Within r2SCAN+rVV10, an (010)-oriented 180° domain boundary in polar orthorhombic Hf0.875Ce0.125O2, space group Pca2_1 (opposite tetragonal pattern on the two sides, polar layers in registry, local Pbca structure, one random alloy configuration, 168-site supercell) is found to have a mean bond length of Hf (inside a domain) of 2.149 Å, a mean bond length of Ce (inside a domain) of 2.283 Å and a mean bond length of Hf (at the wall) of 2.147 Å.

Within optB88-vdW//rev-vdW-DF2, H* + MoO2Cl2* → HCl* + MoO2Cl* on Si-terminated tetragonal MoSi2(112) (remark: the same calculation in rev-vdW-DF2 missed its lab check; a lower path, on which other bonds change too, may exist; only an estimate, as no saddle converged) is found to have an activation barrier from the separately adsorbed reactants of 2.35 eV.

A surface Al atom (bonded to 3 O, and to Cl of the adsorbate; 0.4 Å above the adsorbate-free surface's top heavy atom; one of 3 alike) beside intact adsorbed AlCl3 on clean α-Al2O3(0001) (coverage 0.73 × 10¹⁴ cm⁻²) was studied in r2SCAN on r2SCAN+rVV10 geometries, where its Bader charge of Al (ground state) equals 2.46 e and its Bader charge of Al (with the core hole, counting its charge) equals 2.88 e.

the reaction Rh(C2H4)2(acac)* → Rh(C2H4)(acac)* + C2H4* on Rh(111) (acac: acetylacetonate) was studied in rev-vdW-DF2 (remark: it probably has a faster way to split; DFT didn't follow the whole path), where its Rh-C distance in the transition state (breaking bond) equals 2.12 Å, its magnitude of the transition state's imaginary frequency (rigid slab) equals 195 cm-1, its net Bader charge on the adsorbate in the transition state equals -0.46 e and its zero-point correction to the forward barrier equals -0.06 eV.

Within r2SCAN, an O atom (bonded to 1 In, 1 Ga and 2 Zn; 3.20 Å from the defect) at interstitial H (charge +1; as a hydroxyl; nearest metals In at 2.5 Å, Zn at 2.7 Å, In at 2.8 Å, Ga at 2.9 Å and In at 3.1 Å) in amorphous In-Ga-Zn-O (In:Ga:Zn = 2:1:2) (remark: such values missed their lab check; a learned potential made the glass) is found to have a quadrupole coupling C_Q of ¹⁷O of -2.16 MHz and a field-gradient asymmetry η of 0.55.

Within r2SCAN+rVV10, the etch step (*Si)2(*SiH)Si(NH2) + HBr(g) → (*Si)2SiBr(NH2) + *SiH2 (HBr breaking the Si-Si dimer bond) on slab of Si(100)-(2×1) with one NH2 and one H bonded to every dimer, NH2 lining one side of the row and H the other (simulation box with 1.18 nm² in-plane area) is found to have a length of the new Si-Br bond in the product of 2.29 Å and a length of the new Si-H bond in the product of 1.48 Å.

Within B3LYP-D4/C-PCM with no outer waters, [Ca(OH)2(H2O)6](aq) (distorted dodecahedral, singlet) is found to have a O-H bond length of the most positive H of 0.970 Å, a zero-point energy of 435.6 kJ/mol and a coordination number of Ca of 8.

Within r2SCAN with a full core hole, an O atom (neighbours Ga at 1.84 Å (which has 4 O), Zn at 1.89 Å (3 O), In at 2.06 Å (5 O); 2.56 Å from the defect) at an O vacancy (charge +2; the missing O was bonded to 1 In and 3 Zn; nearest metals Zn at 2.2 Å, In at 2.4 Å, Zn at 2.8 Å, Ga at 3.0 Å and Zn at 3.0 Å) in amorphous In-Ga-Zn-O (In:Ga:Zn = 1:3:6) (1 eV broadening, energies calibrated against the measured ZnO peak) (remark: such values missed their lab check; a learned potential made the glass) is found to have an onset of the O K-edge absorption (where the cross-section reaches 0.25 Mb) of 532.26 eV, a centroid of the O K-edge absorption (over 528 to 548 eV) of 538.48 eV, a peak energy of the O K-edge absorption (1st of 3 peaks) of 533.9 eV, a peak energy of the O K-edge absorption (2nd of 3 peaks) of 537.2 eV and a peak energy of the O K-edge absorption (3rd of 3 peaks) of 541.7 eV.

the H-loss channel forming CF3CH⁻ in DEA to gaseous CF3CH2 (parent molecule: 2,2,2-trifluoroethyl radical) was studied in CCSD(T)//ωB97X-D3(BJ) (remark: not checked against measurements), where its thermochemical threshold energy at 0 K equals 2.81 eV.

A C atom (in C5H5Ru; bonded to H, 2 C and Ru; one of 5 alike) of the adsorbed product of the step RuCp2 → Ru(C5H5)* + C5H5* on (2×2)-O/Ru(0001) (0.25 ML, hcp hollow) (coverage 0.99 × 10¹⁴ cm⁻²) was studied in r2SCAN on r2SCAN+rVV10 geometries (remark: the product may have lower forms), where its Bader charge of C (ground state) equals -0.13 e, its Bader charge of C (with the core hole, counting its charge) equals -1.23 e, its adsorbate's gain of Bader electrons with the core hole (which overstates the charge transfer) equals 0.89 and its range of the initial-state C 1s shifts over the like atoms (highest less lowest) equals 0.24 eV.

Within rev-vdW-DF2, the surface reaction Al(CH3)2Cl2(ads) + RuCl(CO)3(ads) → Ru(CH3)Cl(CO)3(ads) + Al(CH3)Cl2(ads) on Al-terminated RuAl(100) (remark: this method missed its lab check) is found to have an activation barrier from the separately adsorbed reactants of 2.00 eV.

Within transition-state theory on r2SCAN+rVV10, the reaction butanal → C4H8O* (in which the surface's O-Si bond parts) on a-SiO2 with a surface OH coverage of 4.1 per nm² (surface cell area 1.45 nm², p = 10 Pa) (remark: this method missed its lab check on sticking probabilities; one patch of a glass that a learned potential made; the slab has a lower form; with estimated vibrations) is found to have a Arrhenius activation energy of the reaction from the adsorbed state (250 °C) of 1.88 eV, a log10 of the prefactor of the reaction from the adsorbed state in s⁻¹ (250 °C) of 12.0, a log10 of the rate constant of the reaction from the adsorbed state in s⁻¹ (250 °C) of -6.1, a log10 of the reverse rate constant in s⁻¹ (250 °C) of -8.2 and a log10 of the reaction probability per collision (250 °C) of -13.7.

the gas-phase ion-pair process e⁻ + V(NH2)4 → V(NH2)3⁺ + NH2⁻ + e⁻ was studied in PBE0-D3(BJ)//ωB97X-D3(BJ) (remark: not checked against measurements), where its thermochemical threshold energy at 0 K equals 9.55 eV.

MoO2(C2H5)I* dissociation into MoO2I* and C2H5* on Mo(110) was studied in r2SCAN+rVV10//rev-vdW-DF2 (remark: the same calculation in rev-vdW-DF2 missed its lab check), where its activation barrier from the adsorbed reactant equals 0.48 eV.

Tin on the indium site in bixbyite In2O3 (S6 site of the In sublattice, net charge +1, 1x10^20 defects per cm^3, ignoring scattering by free electrons and holes) was studied in PBEsol (partly with r2SCAN force constants) + T-matrix and Boltzmann transport (remark: the same calculation in r2SCAN missed its lab check on dopants that give free carriers; the defect's scattering is probably a little low), where its lattice thermal conductivity at 300 K (with only the defect's force-constant change) equals 12.6 W/(m K).

Within HSE06, C interstitial in a monoclinic ZrO2(010) stack sandwiched between TiN(001) electrodes, with 5.5 more O atoms per nm² (d = 1.3 Å from the electrode's outermost plane, interface 1, 9.2×10¹³ cm^-2) (remark: one site in one model; another form of the defect shifts it differently; only its sign was checked against measurements) is found to have a shift of the electron barrier (positive if the effective work function rises) of -0.22 eV.

Within r2SCAN-D4//ωB97X-D3(BJ), gaseous CFBr2 (name: dibromofluoromethyl radical) (remark: not checked against measurements) is found to have a vertical ionization energy of 8.81 eV, a vertical electron affinity of 0.71 eV, an adiabatic electron affinity of 2.29 eV and an anion vertical detachment energy of 3.30 eV.

The reaction O-H* + Hf(MeCp)2Me(OMe) → O-Hf(MeCp)2Me* + MeOH (Hf(MeCp)2Me(OMe) = methoxo(methyl)bis(methylcyclopentadienyl)hafnium) at a full inhibitor layer of butanethiol (bound by BuSH + OH* → C4H9S* + H2O; 3.3 per nm²) on a-HfO2 with a surface OH coverage of 6.7 per nm² (surface cell area 1.19 nm², p = 10 Pa) was studied in transition-state theory on HSE06-D3(BJ)//r2SCAN+rVV10 (remark: not checked against measurements; a surface atom is drawn up, over an unknown barrier; an unconfirmed saddle; one patch of a glass that a learned potential made; with estimated vibrations), where its log10 of the rate constant of the reaction from the adsorbed state in s⁻¹ (250 °C) equals -6.0.

Within r2SCAN+rVV10, Sc-doped rutile TiO2 with 1 Sc replacing Ti and 1 interstitial H per 16 formula units (most stable configuration found, fully relaxed cell, P1 symmetry) (remark: not checked against measurements; the rutile cell can't hold a distortion that may lower it) is found to have a mean bond length of Ti of 1.951 Å, a shortest bond of Ti of 1.844 Å, an effective coordination number of Ti of 5.8, a largest displacement of Ti from its ideal site of 0.21 Å, a mean bond length of Sc of 2.076 Å and a shortest bond of Sc of 2.065 Å.

Zn grown pseudomorphically on Pd(111) (3 atomic layers) was studied in r2SCAN+rVV10 (remark: the program warned about an electronic state; the slab's magnetism may be an artefact), where its work function equals 4.54 eV, its shortest distance from the first layer to substrate Pd equals 2.57 Å, its Bader charge per atom of the first layer equals 0.23 e and its magnitude of the top layer's Hirshfeld spin moment per atom equals 0.01 μB.

TiO2 in the rutile structure with Al on 1 of the Ti sites and F on 1 of the O sites in 8 formula units (most stable configuration found, (101)-oriented film coherently strained on RuO2, P1 symmetry, axes of the ideal rutile cell, monodomain, 0 K, fixed strain) was studied in PBEsol (remark: the same calculation in r2SCAN+rVV10 missed its lab check; for one orientation of the dopants; undoped rutile TiO2 comes out much too soft), where its permittivity between fields of ±1 MV/cm (normal to the film) equals 113, its polarization induced by 1 MV/cm (normal to the film, in the stiffer sense) equals 9.77 μC/cm² and its energy density stored at 1 MV/cm (normal to the film, in the stiffer sense) equals 4.72 J/cm³.

Within DD-PBE0 + transition-state theory with r2SCAN prefactors, interstitial H in amorphous In-Zn oxide (In:Zn = 2:1) (168-atom sample no. 7) (remark: a learned potential made the glass; the activation energy is too high, to judge by measurements) is found to have a log10 of the defect's diffusivity in cm²/s (charge +1, at 100 °C) of -18.1, a log10 of the defect's diffusivity in cm²/s (charge +1, at 200 °C) of -14.7, a log10 of the defect's diffusivity in cm²/s (charge +1, at 300 °C) of -12.4 and a log10 of the defect's diffusivity in cm²/s (charge +1, at 400 °C) of -10.8.

A substitutional molybdenum atom in Ir (Fm-3m) was studied in r2SCAN, where its relaxation volume (216-site supercell) equals 0.9 Å³, its distance from the defect atom to the nearest Ir atom equals 2.70 Å and its Bader charge of the Mo defect atom equals 1.23 e.

Within harmonic transition-state theory on RPBE//rev-vdW-DF2, the reaction HCO* → CO* + H* on Co/Si-terminated CoSi2(110) (remark: the saddle is mainly another motion than the bond's breaking) is found to have a log10 of the forward rate constant in s⁻¹ (200 °C) of 7.6, a log10 of the forward rate constant in s⁻¹ (300 °C) of 8.7, a log10 of the forward rate constant in s⁻¹ (400 °C) of 9.4 and a log10 of the backward rate constant in s⁻¹ (300 °C, per site at unit coverages) of 1.0.

B2 AuZn (Pm-3m) was studied in PBEsol (remark: not checked against measurements; the lattice has imaginary phonons at 295 K in one or more functionals), where its Fermi surface area summed over both spins equals 37.5 Å⁻², its mean Fermi velocity equals 15.0 ×10⁵ m/s and its density of states at the Fermi level equals 0.238 states/(eV atom).

Within TASK, an O vacancy with added H near the interface of amorphous HfO2 on amorphous In3GaZn2O8 (2.0 Å into the amorphous HfO2 from interface 1) (remark: one site in one model; shallow levels aren't counted; the passivant doesn't stay bonded at the defect; its depth differs with its charge) is found to have a stable charge with the Fermi level at the VBM of amorphous In3GaZn2O8 of 3 e and a stable charge with the Fermi level at the CBM of amorphous In3GaZn2O8 of 1 e.

Within r2SCAN+rVV10, HCl-covered AlN(10-10) (6.5 HCl/nm², initially bare) (periodic surface cell, 0.93 nm² in area) is found to have a mean Bader charge before the modification (surface Al bonded to 1 Cl of the added atoms) of 2.43 e, a mean Bader charge after the modification (surface Al bonded to 1 Cl of the added atoms) of 2.50 e, a mean length of the intact back bonds to N before the modification (surface Al bonded to 1 Cl of the added atoms) of 1.810 Å and a mean length of the intact back bonds to N after the modification (surface Al bonded to 1 Cl of the added atoms) of 1.891 Å.

gaseous RuF(OH) (name: fluoro(hydroxo)ruthenium) was studied in ωB97X-D3(BJ), where its Hirshfeld charge on the Ru atom equals 0.61 e, its Hirshfeld charge on the F atom equals -0.35 e, its Hirshfeld charge on the hydroxo ligand equals -0.26 e, its Hirshfeld spin population on the Ru atom equals 3.53, its Hirshfeld spin population on the F atom equals 0.19 and its Hirshfeld spin population on the hydroxo ligand equals 0.28.

Within transition-state theory on r2SCAN+rVV10, a single Ru adatom on Zn(0001) (remark: this method missed its lab check on barriers; the adatom is partly embedded, or the surface buckles under it; the prefactor is assumed, and may be tenfold off) is found to have a rate per path of hopping in the easiest direction (25 °C) of 23 s⁻¹, a rate per path of hopping in the easiest direction (100 °C) of 5800 s⁻¹, a rate per path of hopping in the easiest direction (250 °C) of 3.4e+06 s⁻¹ and a rate per path of hopping in the easiest direction (400 °C) of 1.2e+08 s⁻¹.

Within r2SCAN+rVV10, bulk rock salt (Fm-3m) MgO (remark: not checked against measurements) is found to have a volume per cation of 18.35 Å³.

Within HSE06, CsCl-type LuRh (at the r2SCAN equilibrium geometry) is found to have a product ρλ of resistivity and mean free path (constant mean free path) of 16.3 ×10⁻¹⁶ Ω m².

Within r2SCAN ΔSCF on r2SCAN+rVV10 geometries, a C atom (bonded to O and 3 C; one of 4 alike) of gaseous tetrakis(tert-butoxo)zirconium (Zr(OtBu)4) (single molecule in vacuum) (remark: its lab check passed, but lacked some of these elements) is found to have a core-level C 1s binding energy (from the vacuum level, calibrated to one measured line) of 291.70 eV, a core-level C 1s binding-energy shift (relative to C bonded to 4 H in gaseous CH4) of 0.86 eV, an initial-state part of the C 1s shift (relative to C bonded to 4 H in gaseous CH4) of 2.13 eV and a final-state (screening) part of the C 1s shift (relative to C bonded to 4 H in gaseous CH4) of -1.27 eV.